First-principles data

dielectric-dependent r2SCAN hybrid on r2SCAN geometries predicts that Mg substituting for Si at the C core of a 30° Shockley partial in cubic silicon carbide (F-43m, #216) (Burgers vector 1/6⟨112⟩, line along ⟨110⟩, glide plane (111), core structure: glide set, with its core atoms paired along the line, one defect per 12.3 Å of line) (remark: the same calculation in r2SCAN missed its lab check in Si) has a defect–dislocation interaction energy at defect charge q = -1, with attraction counted as positive of 1.48 eV.
r2SCAN gives Si on As's site at the Ga core of the perfect 60° dislocation in cubic gallium arsenide (F-43m, #216) (Burgers vector 1/2⟨110⟩, line along ⟨110⟩, glide plane (111), core structure: glide set, with a 5/7 ring and a single period, one defect per 16.0 Å of line) (remark: this method missed its lab check in Si; includes the potential of a charged line, which depends on the cell) a segregation energy to the dislocation with E_F at VBM + 0.16 eV, sign chosen so that positive means attraction of 0.36 eV and a segregation energy to the dislocation with E_F at VBM + 0.72 eV, sign chosen so that positive means attraction of 0.36 eV.
r2SCAN predicts that Ta interstitial at the vacancy-type Frank partial in cubic silicon (Fd-3m, #227) (Burgers vector 1/3⟨111⟩, line along ⟨110⟩, fault plane (111), core structure: 5/7 ring, with every atom fourfold, one defect per 15.4 Å of line) (remark: this method missed its lab check) has a segregation energy to the dislocation with E_F at VBM + 0.15 eV, sign chosen so that positive means attraction of 1.62 eV and a segregation energy to the dislocation with E_F at VBM + 0.54 eV, sign chosen so that positive means attraction of 1.66 eV.
dielectric-dependent r2SCAN hybrid on r2SCAN geometries predicts that Y_Ga at the perfect basal screw dislocation in hexagonal gallium nitride (P63mc, #186) (Burgers vector 1/3⟨11-20⟩, line along ⟨11-20⟩, core structure: shuffle set, in the middle of a six-membered ring, one defect per 12.7 Å of line) (remark: the same calculation in r2SCAN missed its lab check in Si) has a defect–dislocation interaction energy at defect charge q = 0, with attraction counted as positive of 1.80 eV.